DFT results

Cr$_2$MoCo (Fm$\bar{3}$m)
functional: MACE-MPA-0 (machine-learned potential)
shear modulus (Hill average): 93.12 GPa
Young's modulus (Hill average): 242.4 GPa
highest zone-centre vibration of the computed cell: 208.5 cm⁻¹
Poisson's ratio (Hill average): 0.301
longitudinal speed of sound in a polycrystal: 6.215 km/s
transverse speed of sound in a polycrystal: 3.314 km/s

Ti$_2$VCu (P4$_2$/mmc)
functional: HSE
theoretical band gap: 0.00 eV